{"formula": "Al4As3PO16", "sg": "I-4", "case": "+3% uniaxial strain along [001]", "xc": "HSE06@PBE", "calculated band gap [eV]": 6.24}